Simulation summary

SrNiAuCd (R3m) was studied in DFT (PBEsol), where its mean atomic volume equals 23 Å³ per atom. Within r2SCAN+rVV10, monoclinic HfTiS2Se2 (#12) is found to have a mean atomic volume of 22 Å³ per atom. Ti2W3 (R-3m) was studied in HSE06 hybrid DFT, where its mean atomic volume equals 16 Å³ per atom. rhombohedral Sc2ZrN2 (#166) was studied in rVV10, where its mean atomic volume equals 15 Å³ per atom. Within optB86b-vdW, orthorhombic CaSn2Se3 (#71) is found to have a mean atomic volume of 27 Å³ per atom. Within DFT-LDA, Cs4KH5 (R-3m) is found to have a mean atomic volume of 28 Å³ per atom. tetragonal GeSi3C4 (#115) (+3% uniaxial deformation along [001]) was studied in GFN1-xTB (tight binding), where its mean atomic volume equals 12 Å³ per atom. Within r2SCAN+SOC, orthorhombic WMoRu5Cu (#38) is found to have a mean atomic volume of 14 Å³ per atom.